Calculated properties

At the transition-state theory on optB88-vdW//r²SCAN+rVV10 level, the reaction O-[C2H6ClSi]* + Hf(NMe2)4 → O-Hf(NMe2)3* + [C2H6ClSi]NMe2 (Hf(NMe2)4 = tetrakis(dimethylamido)hafnium) at a full inhibitor layer of dichlorodimethylsilane (bound by SiMe2Cl2 + H* → SiC2H6Cl* + HCl; 3.3 per nm²), less one molecule per cell, on amorphous HfO2 with 6.7 OH per nm² (1.19 nm² cell, gas at 10 Pa) (remark: not checked against measurements; an unconfirmed saddle; one patch of a glass that a learned potential made; with estimated vibrations) shows a log10 of the net rate per site in s⁻¹ at 150 °C, ignoring competing reactions of -16.1, a log10 of the net rate per site in s⁻¹ at 250 °C, ignoring competing reactions of -14.3 and a log10 of the net rate per site in s⁻¹ at 350 °C, ignoring competing reactions of -13.0.